{"compound": "tetragonal MoSi2", "space_group": "I4/mmm, No. 139", "system": "substitutional Pd on the Si site", "method": "DFT-PBEsol", "remark": "not checked against measurements", "formation energy relative to the most stable Pd site in the extreme Mo-rich limit, where a native defect has zero formation energy [eV]": 0.00, "formation energy relative to the most stable Pd site in the extreme Si-rich limit, where a native defect has zero formation energy [eV]": 4.99, "relative formation energy of Pd (most stable site = 0) at chemical potentials midway between the two limits [eV]": 0.68}
{"compound": "polar orthorhombic HfO2 (space group Pca2_1) with 3.12% of the cations replaced by Al and 1.56% of the anions replaced by F", "system": "zero external stress, one Hf31AlO63F SQS supercell, one domain, index 1 for the long axis and 3 for the polar axis, pointing along P relative to fluorite", "method": "DFT (LDA)", "remark": "not checked against measurements", "d33 [pm/V]": -2.3, "d31 [pm/V]": -2.2, "d32 [pm/V]": -1.9, "d15 [pm/V]": -2.4, "d24 [pm/V]": 7.2, "d33,f (clamped film, along c) [pm/V]": -3.69}